DFT results

When the point defect P_Se (site 2 of 4) in ordered Hf0.5Zr0.5SnSe4 (P-3m1, trigonal) (1 in 24) is calculated with rev-vdW-DF2 (remark: doubtful), the substitution energy is 1.73 eV.

We ran r2SCAN meta-GGA on Bi substituting for Sn (next to 1 Ge, 2 Si and 1 Sn) in Sn2GeSi2 (P-1) (1 in 12) (remark: doubtful: it includes the strain energy of another functional's geometry) and found that its substitution energy is 0.99 eV.

We ran r2SCAN meta-GGA on the point defect S_B in hexagonal VB2 (1 in 16) and found that its substitution energy is 5.79 eV.

When the point defect Au_Rh in Ru2RhAl3 (P4/mmm, tetragonal) (1 in 4) is calculated with rMS-RPBEl (remark: doubtful: it includes the strain energy of another functional's geometry), the substitution energy is 0.93 eV.

We ran r2SCAN meta-GGA on the point defect Hf_Zr (12-fold site) in Zr3Cu4Si4 (C2/m, monoclinic) (1 in 9) and found that its substitution energy is 0.28 eV.

When the point defect Ru_Ir in Ti3IrO (Cmcm, orthorhombic) (1 in 6) is calculated with DFT (PBEsol), the substitution energy is 0.71 eV.

We ran r²SCAN+rVV10 on the point defect As_Se (next to 1 Bi and 2 Sb) in Bi3Sb3Se2Te7 (Cm, monoclinic) (1 in 6) (remark: doubtful: it includes the strain energy of another functional's geometry) and found that its substitution energy is 0.95 eV.

When the point defect Pb_Ag (site 3 of 3) in Ca2Ag4ZnAl3 (P-4m2, tetragonal) (1 in 16) is calculated with DFT-LDA (remark: doubtful: it includes the strain energy of another functional's geometry), the substitution energy is 0.01 eV.

We ran DFT-LDA on the point defect Bi_Te (site 1 of 2) in TiTe2 (P6_3mc, hexagonal) (1 in 16) and found that its substitution energy is 1.25 eV.

When Mg substituting for Ga (site 1 of 2) in InGa2Al2Sb5 (Cm) (1 in 6) is calculated with DFT (PBEsol) (remark: doubtful), the substitution energy is 0.13 eV.

We ran HSE06 hybrid DFT on the point defect Zn_Cd in CdAlSbTe (R3m, rhombohedral) (1 in 7) (remark: doubtful: it includes the strain energy of another functional's geometry) and found that its substitution energy is -0.09 eV.

We ran PET-OMat-S (machine-learned potential) on the point defect Cr_Ti in TiCu2Al (Fm-3m, cubic) (1 in 8) and found that its substitution energy is 1.30 eV.